Hf3ZrO2 (Imma)
functional: r2SCAN meta-GGA
density: 11.71 g/cm³
mean distance to the nearest neighbour: 2.178 Å
lattice constant a: 6.529 Å
lattice constant b: 7.531 Å
lattice constant c: 7.600 Å
mean distance from Zr to its 3 nearest neighbours: 2.268 Å

Ru3Co4Cu (No. 8)
functional: DFT (PBEsol)
density: 10.65 g/cm³
mean distance to the nearest neighbour: 2.464 Å
mean distance from Cu to its 12 nearest neighbours: 2.584 Å